gas-phase reaction BMe2(OEt) → BMe2(OH) + C2H4 by CCSD(T)//PBE0-D3(BJ) (remark: not checked against measurements) -> activation enthalpy at 298 K (one step) 271.1 kJ/mol
the gas-phase reaction Al(iPr)3 + HF → Al(iPr)2F + C3H8 by ωB97M(2)//PBE0-D3(BJ) (remark: not checked against measurements; the reactants first form a complex; the barrier from the reactants' complex may be much higher) -> activation enthalpy at 298 K (one step, from separated reactants) -23.9 kJ/mol
gas-phase reaction PH2(NHtBu) → PH2(NH2) + Me2C=CH2 by PBE0-D3(BJ) (remark: not checked against measurements) -> activation enthalpy at 298 K (one step) 280.1 kJ/mol, activation entropy at 298 K and 1 bar (one step) 15 J/(mol K)
the gas-phase reaction Te(SiMe3)2 + NH3 → Te(SiMe3)(NH2) + SiHMe3 by r2SCAN-D4//PBE0-D3(BJ) (remark: not checked against measurements; the barrier from the reactants' complex may be much higher) -> activation enthalpy at 298 K (one step, from separated reactants) 288.5 kJ/mol
gas-phase reaction Ni(dmap)2 + HF → NiF(dmap) + Hdmap, dmap: 1-dimethylamino-2-propoxo by CCSD(T)//PBE0-D3(BJ) (remark: not checked against measurements; the saddle lies below the separated products; a ground state's spin is unsure; the reactants first form a complex; the products need a change of spin; the barrier from the reactants' complex may be much higher) -> activation enthalpy at 298 K (one step, from separated reactants) 4.0 kJ/mol
the gas-phase reaction MoCl4 + NH3 → MoCl3(NH2) + HCl by r2SCAN-D4//PBE0-D3(BJ) (remark: not checked against measurements; the saddle lies below the separated products; the barrier from the reactants' complex may be much higher) -> activation enthalpy at 298 K (one step, from separated reactants) 50.1 kJ/mol
abstraction GaF3(g) + SiH3(g) → GaF2(g) + SiH3F(g) by ωB97M-V//ωB97X-D3(BJ) (remark: this method missed its lab check on activation energies) -> activation enthalpy at 298 K (from separated reactants, doublet path) -41.2 kJ/mol
gas-phase reaction ZnH2 + HF → ZnHF + H2 by r2SCAN-D4//PBE0-D3(BJ) (remark: not checked against measurements; the barrier from the reactants' complex may be much higher) -> activation enthalpy at 298 K (one step, from separated reactants) 12.4 kJ/mol
gas-phase reaction Bi(OEt)3 → BiH(OEt)2 + MeCHO by PBE0-D3(BJ) (remark: not checked against measurements) -> activation enthalpy at 298 K (one step) 144.7 kJ/mol, activation entropy at 298 K and 1 bar (one step) -12 J/(mol K)
vapor-phase SiF2 insertion into a bond of TiI4 producing Ti(SiF2I)I3 by CCSD(T)//ωB97X-D3(BJ) (remark: the same calculation in ωB97M-V missed its lab check on activation energies; its basis overbinds saddles with such heavy atoms, so the barrier is probably too low) -> activation enthalpy at 298 K (from separated reactants, singlet path) -2.6 kJ/mol
the gas-phase ligand exchange Si(CH3)3(N(CH3)2) + BH3 → SiH(CH3)2(N(CH3)2) + BH2CH3 by ωB97M-V//ωB97X-D3(BJ) (remark: not checked against measurements) -> activation enthalpy at 298 K (from separated reactants, singlet path) 32.5 kJ/mol
gas-phase reaction V(NEt2)4 + NH3 → V(NH2)(NEt2)3 + HNEt2 by ωB97M(2)//PBE0-D3(BJ) (remark: not checked against measurements; the barrier from the reactants' complex may be much higher) -> activation enthalpy at 298 K (one step, from separated reactants) 69.1 kJ/mol